When Ga6As5N (P31m) is calculated with DFT (r2SCAN), the volume is 20 Å³ per atom.
We ran r2SCAN+D3(BJ) on tellurium substituting for niobium (Te_Nb) in 2H-niobium diselenide (P6₃/mmc) (on 1 of 8 sublattice sites) and found that its substitution energy E_sub is 4.1 eV.